DFT results

Crystal, Space group, Method, Remark, Formation energy from the elements [eV/atom]
Ag3Cu2Mg3, "P-62m, hexagonal", TPSS, doubtful: it includes the strain energy of another functional's geometry, -0.07